Simulation summary

At the HSE06 level, Al on Si's site next to interstitial F in alpha-quartz SiO2 in P3221 (charge -1, spin 1/2, about C1 symmetry, nucleus: F with 1 Si at 1.75 Å and 1 O at 1.99 Å, part of the defect, 1.99 Å from the atom with the most spin) (remark: in a test radical the isotropic part was over 25% off the all-electron value) shows an isotropic ¹⁹F hyperfine coupling constant of 305 MHz and an axial component b of the fluorine-19 hyperfine interaction (A∥ = a_iso + 2b) of 490 MHz.
At the r²SCAN on HSE06 geometries level, a defect pair of substitutional F on the O site and substitutional F on the O site in m-HfO2 (charge -1, spin 1/2, on the O site with 3 Hf at a mean 2.08 Å and the O site with 3 Hf at a mean 2.08 Å, about C1 symmetry, nucleus: F with 3 Hf at 2.23 to 2.33 Å, 1 F at 2.28 Å and 2 O at 2.53 to 2.54 Å, part of the defect, 2.23 Å from the atom with the most spin) (remark: in a test radical the isotropic part was over 25% off the all-electron value) shows an isotropic ¹⁹F hyperfine coupling constant of 19.1 MHz and an axial component b of the fluorine-19 hyperfine interaction (A∥ = a_iso + 2b) of 15.3 MHz.
At the DD-PBE0 on HSE06 geometries level, a defect pair of the vacancy and an interstitial F atom in Si-I (charge 0, spin 1/2, about Cs symmetry, nucleus: F with 1 Si at 1.64 Å, part of the defect, 2.88 Å from the atom with the most spin) shows an isotropic ¹⁹F hyperfine coupling constant of 115 MHz, an axial component b of the fluorine-19 hyperfine interaction (A∥ = a_iso + 2b) of 15.6 MHz and an integrated spin magnetization in the atom's Voronoi volume of 0.037 electrons.
According to PBEsol on HSE06 geometries, a defect pair of substitutional F on the O site and an interstitial H atom in Si2N2O in Cmc21 (charge -1, spin 1/2, about Cs symmetry, nucleus: F with 2 Si at 1.90 to 1.94 Å, part of the defect, 1.9 Å from the atom with the most spin) (remark: this charge is never the stable one; in a test radical the isotropic part was over 25% off the all-electron value) has an isotropic ¹⁹F hyperfine coupling constant of 241 MHz and an axial component b of the fluorine-19 hyperfine interaction (A∥ = a_iso + 2b) of 124 MHz.
According to HSE06, a defect pair of an interstitial F atom and an interstitial H atom in α-GaN (charge +1, spin 1/2, about C1 symmetry, nucleus: F with 2 Ga at 1.88 to 1.91 Å and 1 N at 2.07 Å, part of the defect, 2.07 Å from the atom with the most spin) (remark: a lower, rearranged state exists; in a test radical the isotropic part was over 25% off the all-electron value) has an isotropic ¹⁹F hyperfine coupling constant of 526 MHz and an axial component b of the fluorine-19 hyperfine interaction (A∥ = a_iso + 2b) of 178 MHz.
At the DD-PBE0 on HSE06 geometries level, a defect pair of substitutional F on the O site and an interstitial F atom in InGaZnO4 in P2/m (Ga and Zn ordered in rows, charge +1, spin 1/2, on the O site with 2 Ga and 2 Zn at a mean 1.99 Å, about C1 symmetry, nucleus: F with 1 Ga at 1.91 Å and 2 Zn at 1.95 to 2.07 Å, part of the defect, 2.33 Å from the atom with the most spin) shows an isotropic ¹⁹F hyperfine coupling constant of 25.2 MHz, an axial component b of the fluorine-19 hyperfine interaction (A∥ = a_iso + 2b) of 37.9 MHz and an integrated spin magnetization in the atom's Voronoi volume of 0.016 electrons.
At the PBEsol on HSE06 geometries level, a defect pair of an interstitial F atom and an interstitial F atom in bixbyite In2O3 (charge -1, spin 1/2, about C1 symmetry, nucleus: F with 3 In at 2.19 to 2.26 Å and 3 O at 2.45 to 2.48 Å, part of the defect, 5.3 Å from the atom with the most spin) (remark: in a test radical the isotropic part was over 25% off the all-electron value) shows an isotropic ¹⁹F hyperfine coupling constant of -0.91 MHz and an axial component b of the fluorine-19 hyperfine interaction (A∥ = a_iso + 2b) of 4.76 MHz.
At the PBEsol on HSE06 geometries level, a defect pair of substitutional C on the O site and substitutional F on the O site in monoclinic Ga2O3 (charge 0, spin 1/2, on the O site with 3 Ga at a mean 1.91 Å and the O site with 3 Ga at a mean 1.87 Å, about C1 symmetry, nucleus: F with 2 Ga at 1.89 to 2.14 Å, part of the defect, 2.99 Å from the atom with the most spin) (remark: this charge is never the stable one; in a test radical the isotropic part was over 25% off the all-electron value) shows an isotropic ¹⁹F hyperfine coupling constant of 12.9 MHz and an axial component b of the fluorine-19 hyperfine interaction (A∥ = a_iso + 2b) of 8.25 MHz.
According to HSE06, a defect pair of an interstitial F atom and an interstitial H atom in monoclinic ZrO2 in P21/c (charge -1, spin 1/2, about C1 symmetry, nucleus: F with 3 Zr at 2.11 to 2.48 Å and 2 O at 2.26 to 2.27 Å, part of the defect, 3.43 Å from the atom with the most spin) (remark: this charge is never the stable one; in a test radical the isotropic part was over 25% off the all-electron value) has an isotropic ¹⁹F hyperfine coupling constant of 5.13 MHz and an axial component b of the fluorine-19 hyperfine interaction (A∥ = a_iso + 2b) of 3.02 MHz.
At the PBEsol on HSE06 geometries level, a defect pair of substitutional F on the C site and an interstitial N atom in 4H-SiC (4H polytype, charge +1, spin 1/2, on the hexagonal site of C, about Cs symmetry, nucleus: F with 1 Si at 1.62 Å, part of the defect, 1.96 Å from the atom with the most spin) (remark: a lower, rearranged state exists; in a test radical the isotropic part was over 25% off the all-electron value) shows an isotropic ¹⁹F hyperfine coupling constant of 409 MHz and an axial component b of the fluorine-19 hyperfine interaction (A∥ = a_iso + 2b) of 160 MHz.
At the HSE06 level, a defect pair of the vacancy and an interstitial F atom in Ge-I (at the measured lattice, charge -2, spin 1/2, about C1 symmetry, nucleus: F with 1 Ge at 1.80 Å, part of the defect, 2.6 Å from the atom with the most spin) (remark: probably depends on the cell's size; sensitive to the k-mesh; in a test radical the isotropic part was over 25% off the all-electron value) shows an isotropic ¹⁹F hyperfine coupling constant of 25.1 MHz and an axial component b of the fluorine-19 hyperfine interaction (A∥ = a_iso + 2b) of 20.2 MHz.
At the DD-PBE0 on HSE06 geometries level, a defect pair of substitutional F on the O site and an Al vacancy in alpha-Al2O3 in R-3c (charge -1, spin 1/2, about C1 symmetry, nucleus: F with 3 Al at 1.84 to 2.05 Å, part of the defect, 3.1 Å from the atom with the most spin) shows an isotropic ¹⁹F hyperfine coupling constant of -0.35 MHz, an axial component b of the fluorine-19 hyperfine interaction (A∥ = a_iso + 2b) of 3.76 MHz and an integrated spin magnetization in the atom's Voronoi volume of 0.001 electrons.